{"formula": "bare α-Al2O3(0001)", "case": "N atom (bonded to 3 C, and to Al of the surface) of intact adsorbed NMe3, coverage 0.73 per nm²", "xc": "r2SCAN ΔSCF on r2SCAN+rVV10 geometries", "N 1s binding energy (referenced to the vacuum level of the adsorbate-free surface, calibrated to one measured line) [eV]": 406.02}
{"formula": "pristine GaN (101̄0) facet", "case": "surface N atom (bonded to H and 3 Ga; level with the adsorbate-free surface's top heavy atom) beside reacted HF (split into F (on Ga) and H (on N)), at a coverage of 1.01/nm²", "xc": "PBEsol ΔSCF on r2SCAN+rVV10 geometries", "remark": "its lab check passed, but had no case like this; other products may be lower", "N 1s binding energy (referenced to the vacuum level of the adsorbate-free surface, calibrated to one measured line) [eV]": 402.90, "ΔE_B(N 1s) relative to the substrate line [eV]": 0.82}
{"formula": "bare Cu(111)", "case": "N atom (bonded to 2 C and Hf, and to Cu of the surface; one of 3 alike) of intact adsorbed HfCp(NMe2)3, coverage 0.67 per nm²", "xc": "r2SCAN ΔSCF on r2SCAN+rVV10 geometries", "remark": "its lab check passed, but had no case like this", "BE(N 1s) relative to the Fermi edge with single-line experimental calibration [eV]": 398.55}
{"formula": "bare Al(111)", "case": "N atom (bonded to 3 Al of the surface) of adsorbed atomic N, coverage 0.91 per nm²", "xc": "PBEsol ΔSCF on r2SCAN+rVV10 geometries", "remark": "its lab check passed, but had no case like this", "BE(N 1s) relative to the Fermi edge with single-line experimental calibration [eV]": 395.83}
{"formula": "pristine surface of amorphous InGaZnO₄", "case": "N atom (bonded to 2 C and Sn, and to Ga of the surface) of intact adsorbed Sn(NMe2)4, at a coverage of 0.86/nm²", "xc": "r2SCAN ΔSCF on r2SCAN+rVV10 geometries", "remark": "its lab check passed, but had no case like this; one small patch, and a learned potential made the glass", "N 1s binding energy (referenced to the vacuum level of the adsorbate-free surface, calibrated to one measured line) [eV]": 404.27}
{"formula": "hydroxyl-covered monoclinic HfO₂(1̄11) with OH densities of 2.3 nm⁻² (terminal) and 2.3 nm⁻² (bridging)", "case": "N atom (bonded to 3 C; one of 2 alike) of intact adsorbed 1,3-dimethylimidazol-2-ylidene, at a coverage of 0.76/nm²", "xc": "HSE06 ΔSCF on r2SCAN+rVV10 geometries", "remark": "its lab check passed, but had no case like this", "N 1s binding energy (referenced to the vacuum level of the adsorbate-free surface, calibrated to one measured line) [eV]": 406.36}
{"formula": "AlN(10-10), with one NH2 on each top Al and one H on each top N", "xc": "r2SCAN ΔSCF on r2SCAN+rVV10 geometries", "remark": "its lab check passed, but had no case like this", "vacuum-referenced N 1s XPS binding energy of the interior component at a depth of roughly 6 Å (calibrated to a single measured peak) [eV]": 400.87}
{"formula": "pristine TiN (100) facet", "case": "N atom (bonded to 2 H and N, and to Ti of the surface; one of 2 alike) of intact adsorbed N2H4, at a coverage of 0.86/nm²", "xc": "r2SCAN ΔSCF on r2SCAN+rVV10 geometries", "remark": "its lab check passed, but had no case like this", "BE(N 1s) relative to the Fermi edge with single-line experimental calibration [eV]": 401.61, "ΔE_B(N 1s) relative to the substrate line [eV]": 4.39, "initial-state contribution to the substrate-referenced nitrogen 1s binding-energy shift [eV]": 2.98, "final-state term of ΔE_B(N 1s) relative to the substrate peak [eV]": 1.41}